Calculated properties

| Crystal | Symmetry | Functional | Theoretical electronic band gap [eV] |
|---|---|---|---|
| orthorhombic SZO | Cmcm, no. 63 | r2SCAN | 4.12 |